| Compound | Symmetry | Functional | E_form [eV per atom] | observed |
|---|---|---|---|---|
| AcCe₂Cs₃Te₆ | C2/m | r2SCAN+rVV10 | -1.71 | - |
| C₁₀H₁₂CdN₁₀O₄S₂ | P2₁/c | r2SCAN+rVV10 | -0.20 | - |
| CsGeLaSe₄ | P2₁ | r2SCAN+rVV10 | -1.43 | - |
| Ba₃Pd₃Sn₂ | Pnma | r²SCAN | -0.76 | - |
| 4H-cadmium(II) bromide | - | r2SCAN+rVV10 | -1.05 | CdBr2 (R-3m): formation enthalpy = -75.8 kcal/mol, or -1.1 eV/atom (298 K) |
| AgCe₂O₂S₂ | P3̄m1 | r²SCAN | -2.46 | - |
| Sc2TiInC | P4/mmm | r²SCAN | -0.72 | - |
| OScY₂Zr | P4/mmm | r²SCAN | -1.19 | - |
| Ga₂Ir | Pnma | r²SCAN | -0.48 | - |
| B₄NpO₁₂Sc₃ | C2 | r²SCAN | -3.24 | - |
| RhSc₄ | I4/m | r²SCAN | -0.41 | - |
| I₆In₂NaPb | R3 | r2SCAN+rVV10 | -0.72 | - |
| As₆Ce₂PuSr₃ | C2/m | r2SCAN+rVV10 | -1.45 | - |
| Na2MnBr2Cl2 | Cmmm | r2SCAN+U+rVV10 | -1.73 | - |
| As₄Ca₂MnPd₃ | P4̄m2 | r²SCAN | -0.79 | - |
| NbRh₄Zn₃ | P4/mmm | r²SCAN | -0.59 | - |